DFT (r2SCAN) gives Cu2 Fe1 Ga1 (P4/mmm) (same cell size and shape as FeNi2Ga) (remark: doubtful) an orbital magnetic moment of the most magnetic element of 0.040 Bohr magnetons. DFT (LDA) gives Ag1 Co2 Cu1 (P4mm) an orbital magnetic moment of the most magnetic element of 0.057 Bohr magnetons. DFT (LDA) gives Cr1 N3 V1 Zr1 (P3m1) an orbital magnetic moment of the most magnetic element of -0.021 Bohr magnetons, a ν_VRH of 0.271, a longitudinal wave velocity of the polycrystalline aggregate of 8.556 km s⁻¹, an isotropic aggregate VS of 4.795 km s⁻¹ and an elastic-constant Debye temperature TD of 756.5 K. DFT (r2SCAN) predicts that Cr1 Fe1 Ir2 (Pmmm) ((001) in-plane biaxial strain of +3%) (remark: doubtful) has an orbital magnetic moment of the most magnetic element of 0.085 Bohr magnetons, a total energy per atom referenced to zero strain of 45.15 meV atom⁻¹ and a ⟨σ∥⟩ (tension positive) of 14.14 GPa. DFT (PBEsol) gives Ga1 Ni1 Pt1 Rh1 (F-43m) ((110) in-plane biaxial strain of +2.25%) an orbital magnetic moment of the most magnetic element of 0.045 Bohr magnetons, a total energy per atom referenced to zero strain of 13.21 meV atom⁻¹ and a ⟨σ∥⟩ (tension positive) of 6.881 GPa. DFT (PBEsol) gives B2 MnPd ((001) in-plane biaxial strain of +2.4%) (remark: not the ground state) an orbital magnetic moment of the most magnetic element of 0.006 Bohr magnetons and a ⟨σ∥⟩ (tension positive) of 1.165 GPa. DFT (PBEsol) predicts that Co1 Pd2 (Immm) (+2.25% (001) biaxial strain, out-of-plane dimension fixed) has an orbital magnetic moment of the most magnetic element of 0.110 Bohr magnetons and a ⟨σ∥⟩ (tension positive) of 9.327 GPa. DFT (PBEsol) predicts that Ge1 Mn1 Rh1 Ru1 (F-43m) ((001) in-plane biaxial strain of -1%) has an orbital magnetic moment of the most magnetic element of 0.032 Bohr magnetons, a total energy per atom referenced to zero strain of 2.542 meV atom⁻¹ and a ⟨σ∥⟩ (tension positive) of -3.012 GPa. DFT (LDA) gives MnPd2PtNi4 (P4/mmm) an orbital magnetic moment of the most magnetic element of 0.017 Bohr magnetons, a ν_VRH of 0.319, a longitudinal wave velocity of the polycrystalline aggregate of 5.301 km s⁻¹, an isotropic aggregate VS of 2.732 km s⁻¹ and an elastic-constant Debye temperature TD of 398.1 K. DFT (PBEsol) gives Fe1 Ni1 Pd2 (P4/mmm) ((001) in-plane biaxial strain of +1%) an orbital magnetic moment of the most magnetic element of 0.070 Bohr magnetons, a total energy per atom referenced to zero strain of 1.794 meV atom⁻¹ and a ⟨σ∥⟩ (tension positive) of 2.174 GPa. DFT (r2SCAN) gives Co2 Mn1 Ni1 (I-4m2) (remark: doubtful) an orbital magnetic moment of the most magnetic element of 0.014 Bohr magnetons. DFT (LDA) gives Co1 Cu2 (P-3m1) ((0001) in-plane biaxial strain of -1.5%) an orbital magnetic moment of the most magnetic element of 0.067 Bohr magnetons. rVV10 gives Fe3 Mn4 Ni1 (I4/mmm) an orbital magnetic moment of the most magnetic element of 0.021 Bohr magnetons, a ν_VRH of 0.294, a longitudinal wave velocity of the polycrystalline aggregate of 6.284 km s⁻¹, an isotropic aggregate VS of 3.394 km s⁻¹ and an elastic-constant Debye temperature TD of 498.2 K. DFT (LDA) predicts that Co2 Fe2 In1 (R-3m) has an orbital magnetic moment of the most magnetic element of 0.059 Bohr magnetons, a ν_VRH of 0.344, a longitudinal wave velocity of the polycrystalline aggregate of 5.561 km s⁻¹, an isotropic aggregate VS of 2.710 km s⁻¹ and an elastic-constant Debye temperature TD of 395.8 K. rVV10 predicts that Cu1 Fe4 V5 (P4/mmm) has an orbital magnetic moment of the most magnetic element of 0.009 Bohr magnetons, a ν_VRH of 0.356, a longitudinal wave velocity of the polycrystalline aggregate of 6.304 km s⁻¹, an isotropic aggregate VS of 2.978 km s⁻¹ and an elastic-constant Debye temperature TD of 433.2 K. r2SCAN+rVV10 gives B4 Mn1 V2 (Immm) (remark: doubtful) an orbital magnetic moment of the most magnetic element of -0.003 Bohr magnetons. DFT (r2SCAN) predicts that Fe2 Ga1 La1 (P63/mmc) (remark: doubtful) has an orbital magnetic moment of the most magnetic element of 0.055 Bohr magnetons. rVV10 gives FeRh4ZnPb2 (P4/mmm) an orbital magnetic moment of the most magnetic element of 0.107 Bohr magnetons, a ν_VRH of 0.379, a longitudinal wave velocity of the polycrystalline aggregate of 4.041 km s⁻¹, an isotropic aggregate VS of 1.784 km s⁻¹ and an elastic-constant Debye temperature TD of 235.1 K. rVV10 gives B2 CoFe (Pm-3m) (-0.8% [001] uniaxial strain) an orbital magnetic moment of the most magnetic element of 0.059 Bohr magnetons, a total energy per atom referenced to zero strain of 0.399 meV atom⁻¹ and an applied uniaxial stress (σ > 0 for tension) of -1.302 GPa. DFT (r2SCAN) predicts that Co3 Fe1 Sc2 (R-3m) ((0001) in-plane biaxial strain of +1.6%) (remark: doubtful) has an orbital magnetic moment of the most magnetic element of 0.037 Bohr magnetons, a total energy per atom referenced to zero strain of 5.045 meV atom⁻¹ and a ⟨σ∥⟩ (tension positive) of 3.715 GPa. DFT (LDA) gives B2 NiMn (Pm-3m) (-0.5% biaxial strain in the (001) plane) an orbital magnetic moment of the most magnetic element of 0.014 Bohr magnetons, a total energy per atom referenced to zero strain of 0.104 meV atom⁻¹ and a ⟨σ∥⟩ (tension positive) of -0.360 GPa. DFT (r2SCAN) predicts that Bi1 Li1 Mn1 (P4/nmm) (same cell size and shape as LiMnSb) (remark: doubtful) has an orbital magnetic moment of the most magnetic element of 0.040 Bohr magnetons. DFT (PBEsol) predicts that TiMn2In (P4/mmm) (remark: doubtful) has an orbital magnetic moment of the most magnetic element of 0.014 Bohr magnetons. DFT (r2SCAN) predicts that CaFeIrGe2 (I-4m2) (remark: doubtful) has an orbital magnetic moment of the most magnetic element of 0.026 Bohr magnetons.